| Crystal | Symmetry | System | Method | Remark | Result |
|---|---|---|---|---|---|
| rocksalt CaSe (001) surface | Fm$\bar{3}$m | 5.9 Å film | DFT-r2SCAN | - | mean distance to the nearest neighbour 2.924 Å; distance between the film's outermost nuclei 3.111 Å; shortest distance between two atoms 2.924 Å |
| C1 N1 Ti2 (10$\bar{1}$0) surface | R$\bar{3}$m | 4.3 Å film | DFT-PBEsol | - | mean distance to the nearest neighbour 1.967 Å; distance between the film's outermost nuclei 4.308 Å; shortest distance between two atoms 1.904 Å |
| B2 MnPd | Pm-3m | (110) surface, 13.0 Å film | DFT-PBEsol | not the ground state | mean distance to the nearest neighbour 2.628 Å; distance between the film's outermost nuclei 10.94 Å; shortest distance between two atoms 2.571 Å |
| Sc2In3AlN6 | - | (010) film, about 10 Å thick (on the ordered crystal's own axes), with Sb for the outermost N | DFT-PBEsol | - | mean distance to the nearest neighbour 2.249 Å; height between the outermost atoms 11.86 Å; distance from a replaced site to the nearest atom of the rest of the film 2.833 Å |
| La$_{2}$ScFeO$_{6}$ (lanthanum scandium iron oxide) | P$\bar{6}$m2 | (11$\bar{2}$0) facet, 3.8 Å film | DFT-PBE | not the ground state | mean distance to the nearest neighbour 1.987 Å; distance between the film's outermost nuclei 1.992 Å; shortest distance between two atoms 1.824 Å |
| intermetallic PtCu$_{2}$ (010) surface | P2$_{1}$/m | 4.0 Å film | DFT-r2SCAN | - | mean distance to the nearest neighbour 2.519 Å; distance between the film's outermost nuclei 2.619 Å; shortest distance between two atoms 2.467 Å |
| In2GaAl2Sb5 | R3m | (11-20) surface, 6.8 Å film | DFT-PBE | - | mean distance to the nearest neighbour 2.741 Å; distance between the film's outermost nuclei 5.309 Å; shortest distance between two atoms 2.670 Å |
| Al1 As2 In3 P2 (010) surface | Cm | 4.1 Å film | DFT-PBEsol | - | mean distance to the nearest neighbour 2.436 Å; distance between the film's outermost nuclei 3.102 Å; shortest distance between two atoms 2.302 Å |
| CuPt-ordered GaAlAs2 | R3m | (11-20) surface, 10.1 Å film | DFT-PBEsol | - | mean distance to the nearest neighbour 2.448 Å; distance between the film's outermost nuclei 8.515 Å; shortest distance between two atoms 2.424 Å |
| C54 TiSi$_{2}$ (100) surface | - | 5.9 Å film | DFT-PBEsol | - | mean distance to the nearest neighbour 2.481 Å; distance between the film's outermost nuclei 4.693 Å; shortest distance between two atoms 2.447 Å |
| intermetallic TiPdZn$_{2}$ (110) surface | P4/mmm | 4.2 Å film | DFT-PBEsol | - | mean distance to the nearest neighbour 2.606 Å; distance between the film's outermost nuclei 2.365 Å; shortest distance between two atoms 2.576 Å |
| Ag1 Al1 Sb2 Se5 | P3m1 | 2D form, 1 layer | rev-vdW-DF2 | - | mean distance to the nearest neighbour 2.723 Å; height between the outermost atoms 13.23 Å; lattice constant a 3.945 Å |